Calculated properties

Ag9In2Ga (P4/mmm), neutral In vacancy, 24-atom cell | SCAN+rVV10 | density of states within about 0.4 eV of the Fermi level: 0.304 states/eV per atom
trigonal Zr5Ge3O (P-31m, trigonal), lead substituting for zirconium (8-fold site), 1 out of 30 | LDA | density of states within about 0.4 eV of the Fermi level: 0.493 states/eV per atom
La2PdZn (P21/m) | HSE06 | density of states within about 0.4 eV of the Fermi level: 0.722 states/eV per atom
PtNi2Cu3Al6 (P4mm) | HSE06 | density of states within about 0.4 eV of the Fermi level: 0.193 states/eV per atom